- Sr₃Cu₂Fe₂O₅S₂ (I4/mmm), (101)-oriented surface, top layer half a plane of Sr, then O: DFT-r2SCAN outward displacement of the outermost Sr atoms relative to the slab centre -0.33 Å